Computed values

r²SCAN+D3(BJ) run on Pt₂NbSSe₅ (P3m1), under 1 GPa pressure finished: volumetric strain = -2.808 %
DFT (PBEsol) run on AlY₃O₆ (R3), under 3 GPa pressure finished: volumetric strain = -1.978 %
HSE06 hybrid DFT run on TaCs₃Se₄ (I-42m), under 1.5 GPa pressure finished: volumetric strain = -9.073 %
r2SCAN meta-GGA run on Al₄CuCo₅ (P4/mmm), under 5 GPa pressure finished: volumetric strain = -2.827 %
HSE06+D3 run on C₃₀H₂₀ (P-1), under 2 GPa pressure finished: volumetric strain = -11.73 %
r2SCAN meta-GGA run on Sn₂NiCu₂Ag₃ (R3m), under 16 GPa pressure finished: volumetric strain = -10.37 %
HSE06 hybrid DFT run on Li2BeSnSe4 (I-4), at 0.5 GPa finished: volumetric strain = -1.234 %
r²SCAN+D3(BJ) run on NbZr₂Hf₂S₁₀ (P3m1), under 2 GPa pressure finished: volumetric strain = -4.762 %
r2SCAN meta-GGA run on Tl-2212 (Tl₂Cu₂CaBa₂O₈), under 8 GPa pressure finished: volumetric strain = -6.891 %
r2SCAN meta-GGA run on In₅Cu₃Co₂ (P3m1), under 4 GPa pressure finished: volumetric strain = -5.073 %
r²SCAN+rVV10 run on Sn₂NbS₃Se₃ (R3), under 6 GPa pressure finished: volumetric strain = -12.05 %
HSE06 hybrid DFT run on Sr2CaPBi (P4/mmm), at 1.5 GPa finished: volumetric strain = -3.883 %